DFT results

hexagonal Ni3GeSi (#187) / DFT-HSE06 (remark: doubtful: it includes the strain energy of another functional's geometry) / enthalpy of formation -0.38 eV per atom